First-principles data

## Sc2Zr2BiAs [I4mm, #107], neutral Bi monovacancy (V_Bi), 30-atom supercell
DFT-PBEsol results
density of electronic states g(E) within roughly 0.4 eV on either side of the Fermi level: 0.944 states/eV per atom

## Ta2BSe2 [R-3m, #166]
HISS results
density of electronic states g(E) within roughly 0.2 eV on either side of the Fermi level: 0.231 states/eV per atom

## Ti7Nb3Ga3Sb3 [P-62m], neutral Ti vacancy (8-fold site), 32-atom cell, from the pure elements
AM05 results
remark: doubtful: it includes the strain energy of another functional's geometry
E_form: 1.93 eV

## Ti2Co [I4/mmm]
DFT-HSE06 results
density of electronic states g(E) within roughly 0.2 eV on either side of the Fermi level: 0.537 states/eV per atom
DOS spin polarization near E_F: 5.34 %
max. atomic spin moment m_s: 1.533 Bohr magnetons

## 1T-NbSe2 [P-3m1, #164], vanadium at the Nb position, 1 out of 9
r2SCAN+D3(BJ) results
unit-cell edge length a: 3.492 angstrom
c: 6.229 angstrom
average bond length at the dopant site (6 nearest neighbors): 2.567 angstrom
atomic volume change ΔΩ/Ω_0: 0.293 %

## FeCoPt2 [Cm], (010) surface, 8.0 Å film
DFT-PBEsol results
average nearest-neighbor distance ⟨d_NN⟩: 2.465 angstrom
extent of the slab's atomic coordinates along the surface normal: 6.570 angstrom
minimum interatomic distance: 2.366 angstrom

## TaNb2C2 [R-3m, #166], Mo at the Nb position (Mo_Nb), 1 out of 14
MACE-MPA-0 (machine-learned potential) results
substitution energy: 0.67 eV

## InGaN2 [Pm, #6], Si at the Ga position (Si_Ga) (site 2 of 3), 1 out of 6
DFT-r2SCAN results
substitution energy: -0.54 eV

## LaAu9Zn3 [P-1, #2], neutral Au monovacancy (V_Au) (12-fold site), 26-atom supercell
DFT-r2SCAN results
density of electronic states g(E) within roughly 0.4 eV on either side of the Fermi level: 0.322 states/eV per atom

## NbAu4(001) [I4/mmm, #139], t_film = 10.2 Å
rev-vdW-DF2 results
remark: doubtful: it includes the strain energy of another functional's geometry
surface energy σ: 1.12 J m-2

## LaYAgCu(110) [F-43m, #216], t_film = 12.7 Å
DFT-r2SCAN results
work function Φ: 2.97 eV

## Sr3Zn3Cd2InGa6 [C2, #5]
DFT-r2SCAN results
average distance between In and its 4 nearest neighbours: 2.721 angstrom
average distance between Cd and its 4 nearest neighbours: 2.703 angstrom

## KMgCuS2 [P-1, #2], As at the S position (As_S), 1 out of 12
DFT (LDA) results
net spin magnetic moment per cell: 1 Bohr magnetons
max. atomic spin moment m_s: 0.371 Bohr magnetons

## HfNi2Si2 [I4/mmm], Al substituting for Ni, 1 in 10
DFT-r2SCAN results
substitution energy: 1.01 eV

## mullite-type Bi2Al4O9, Ti at the Al position (Ti_Al) (6-fold site), 1 out of 8
DFT-r2SCAN results
unit-cell edge length a: 7.783 angstrom
b lattice parameter: 8.150 angstrom
c: 5.788 angstrom
average bond length at the dopant site (6 nearest neighbors): 2.021 angstrom
atomic volume change ΔΩ/Ω_0: 2.515 %

## RaB2SnO6 [R-3, #148], neutral B interstitial (B_i), 40-atom supercell
r2SCAN+D3(BJ)-ATM results
net spin magnetic moment per cell: 1 Bohr magnetons
max. atomic spin moment m_s: 0.566 Bohr magnetons

## MoMnFeGa [F-43m, #216], Ge at the Ga position (Ge_Ga), 1 out of 8
DFT-HSE06 results
remark: doubtful: it includes the strain energy of another functional's geometry
substitution energy: 0.14 eV

## D019 Ti3Sn(10-11) [P6_3/mmc, #194], t_film = 10.3 Å
DFT (LDA) results
work function Φ: 3.18 eV

## Ti3C [Immm, #71]
DFT-PBEsol results
density of electronic states g(E) within roughly 0.4 eV on either side of the Fermi level: 0.930 states/eV per atom

## Sc2TaNbGe2, (001) film, about 15 Å thick, with Ti for the outermost Sc
PBEsol+SOC results
density of electronic states g(E) within roughly 0.2 eV on either side of the Fermi level: 1.082 states/eV per atom
max. atomic spin moment m_s: 0.407 Bohr magnetons
max. abs. orbital moment on a single atom: 0.033 Bohr magnetons

## Pt7Ag5 [P2/m], neutral Pt-on-Ag antisite (next to 8 Ag and 4 Pt), 24-atom cell
DFT-PBEsol results
density of electronic states g(E) within roughly 0.4 eV on either side of the Fermi level: 0.932 states/eV per atom

## FePd2Ni5 [Pbam, #55], neutral Fe monovacancy (V_Fe), 32-atom supercell
HISS results
remark: doubtful: the cells may be in different spin or electronic states, so their differences needn't come from the stated change
density of electronic states g(E) within roughly 0.4 eV on either side of the Fermi level: 0.224 states/eV per atom
DOS spin polarization near E_F: -20.34 %
net spin magnetic moment per cell: 31.16 Bohr magnetons

## CaNiGa2(110) [Cmcm, #63], t_film = 3.7 Å
vdW-DF results
remark: doubtful: it includes the strain energy of another functional's geometry
surface energy σ: 1.01 J m-2

## Ce2Ru2Al, film, in (010) orientation,, ca. 10 Å thick
BEEF-vdW results
work function Φ: 2.81 eV